Formula & Symmetry & Case & Theory & Minimum optical phonon frequency ω_min at the Γ point (imaginary modes negative) [1/cm] \\
\hline
Ti₂N (dititanium nitride) & R3̄m & pressure: 8 GPa & hybrid DFT (HSE06) & 239.4 \\